Simulation summary

## ZrSn2S2Se4 (Cm, #8)
LDA results
remark: doubtful: it includes the strain energy of another functional's geometry
E_form: -0.69 eV per atom

## VW2Pd12 (I4/m)
BEEF-vdW results
E_form: -0.09 eV per atom

## Ge3C5 (Cm, #8)
PBEsol results
E_form: 0.72 eV per atom

## TaVCu (Cmmm)
LDA results
remark: doubtful: it includes the strain energy of another functional's geometry
E_form: 0.08 eV per atom

## Ti4Ag3 (I4/mmm)
PBEsol results
E_form: -0.08 eV per atom

## Ta3MoSi2 (Fmm2, #42)
vdW-DF3-opt2 results
remark: doubtful: it includes the strain energy of another functional's geometry
E_form: -0.45 eV per atom

## SrPdZnGe2 (I-4m2, #119)
HSE06 results
remark: doubtful: it includes the strain energy of another functional's geometry
E_form: -0.61 eV per atom

## CdHgZn6Se8 (Cm, #8)
PBEsol results
E_form: -0.57 eV per atom